Calculated properties

## Si (elemental silicon), F_i–C_i complex, charge 0, spin 1/2, about Cs symmetry, nucleus: Si with 4 Si at 2.34 to 2.36 Å, 3.32 Å from the atom with the most spin, mean of 2 alike
DD-PBE0 on HSE06 geometries results
remark: sensitive to the k-mesh; the isotropic part lacks core polarization
Si-29 contact hyperfine constant: -25.7 MHz
axial spin-dipolar term b of the ²⁹Si A-tensor (A∥ = a_iso + 2b): -4.33 MHz

## beta-trisilicon tetranitride in P63/m, hexagonal, point defect V_Si, charge -1, spin 1/2, about C1 symmetry, nucleus: Si with 4 N at 1.69 to 1.74 Å, 1.69 Å from the atom with the most spin
r²SCAN on HSE06 geometries results
remark: the isotropic part lacks core polarization
Si-29 contact hyperfine constant: 25.4 MHz
axial spin-dipolar term b of the ²⁹Si A-tensor (A∥ = a_iso + 2b): -2.39 MHz

## 4H-carborundum in P63mc, hexagonal, point defect V_C, 4H polytype, charge -1, spin 1/2, on the quasi-cubic site of C, about Cs symmetry, nucleus: Si with 4 C at 1.88 to 1.90 Å, 3.11 Å from the atom with the most spin, mean of 2 alike
HSE results
remark: the isotropic part lacks core polarization
Si-29 contact hyperfine constant: -26.1 MHz
axial spin-dipolar term b of the ²⁹Si A-tensor (A∥ = a_iso + 2b): -2.44 MHz

## low quartz (silicon(IV) oxide), Ge_Si–C_Si complex, charge +1, spin 1/2, about C1 symmetry, nucleus: Si with 4 O at 1.60 to 1.66 Å, 1.66 Å from the atom with the most spin
r²SCAN on HSE06 geometries results
remark: the isotropic part lacks core polarization
Si-29 contact hyperfine constant: 41.0 MHz
axial spin-dipolar term b of the ²⁹Si A-tensor (A∥ = a_iso + 2b): -0.78 MHz